Simulation summary

Within DFT (r2SCAN), the (20-21) face of hexagonal BaMg3Zn2 (P6/mmm) is found to have a surface energy of 0.70 J/m².

Within Boltzmann equation in PET-MAD, on a structure that the potential relaxed and DFT didn't, rhombohedral Sc6TeO12 (R-3) (temperature: 300) is found to have a share of the lattice thermal conductivity that is tunnelling between modes at 300 K by the Boltzmann equation in a learned potential of 20.32 %, a share of the heat-carrying phonons' scattering that is by four-phonon collisions at 300 K by the Boltzmann equation in a learned potential of 6.0 %, a free path beyond which half of the heat is carried at 300 K by the Boltzmann equation in a learned potential of 5.2 nm, a lattice thermal conductivity along a at 300 K by the Boltzmann equation in a learned potential of 2.63 W/(m K), a lattice thermal conductivity along b at 300 K by the Boltzmann equation in a learned potential of 2.63 W/(m K) and a lattice thermal conductivity along c at 300 K by the Boltzmann equation in a learned potential of 3.27 W/(m K).

L21 ScPt2In was studied in DFT (r2SCAN), where its density equals 13.01 g/cm³, its energy above competing phases equals 12 meV/atom, its cohesive energy equals 5.46 eV/atom and its states at Fermi level equals 0.43 per eV per atom.

Within DFT (r2SCAN), tetragonal LiBe2AlS4 (I-42m) is found to have a net moment of 0.00 μB per atom.

orthorhombic BaPr3Cu4 (Pmmm) (element: Ba) was studied in a learned potential, harmonic, on a structure that the potential relaxed and DFT didn't, where its lowest optical phonon at Γ (negative if imaginary) by a learned potential equals 34 cm⁻¹, its highest phonon at Γ without the LO shift by a learned potential equals 208 cm⁻¹, its lowest phonon among the waves that double the cell (negative if imaginary) by a learned potential equals 16 cm⁻¹, its most imaginary phonon (negative, or 0 if there is none) by a learned potential equals 0 cm⁻¹, its top of the phonon spectrum by a learned potential equals 218 cm⁻¹ and its mean phonon frequency by a learned potential equals 103 cm⁻¹.

tetragonal BaLa2NbN4F (I4/mcm) was studied in an independent-particle absorption spectrum (r²SCAN, shifted to HSE06's gap), where its calculated height of the onset of absorption above the band gap equals 0.75 eV, its birefringence at 589 nm equals 0.249 and its refractive index at 589 nm equals 2.75.

rhombohedral Ge4Te3S (R-3m) (temperature: 300) was studied in r²SCAN+rVV10, where its lattice thermal conductivity in its best direction at 300 K by the Boltzmann equation in r2SCAN equals 3.85 W/(m K), its mean lattice thermal conductivity with one isotope of each element at 300 K by the Boltzmann equation in r2SCAN equals 2.79 W/(m K), its share of the heat-carrying phonons' scattering that is by four-phonon collisions at 300 K by the Boltzmann equation in r2SCAN equals 7.0 %, its free path beyond which half of the heat is carried at 300 K by the Boltzmann equation in r2SCAN equals 34.7 nm, its lattice thermal conductivity along a at 300 K by the Boltzmann equation in r2SCAN equals 3.85 W/(m K) and its lattice thermal conductivity along b at 300 K by the Boltzmann equation in r2SCAN equals 3.85 W/(m K).

triclinic ZnNi9O10 (P-1) was studied in hybrid DFT (HSE06), where its free path beyond which half of the heat is carried at 300 K by the Boltzmann equation in HSE06 equals 84.7 nm and its share of the heat-carrying phonons' scattering that is by four-phonon collisions at 300 K by the Boltzmann equation in HSE06 equals 6.1 %.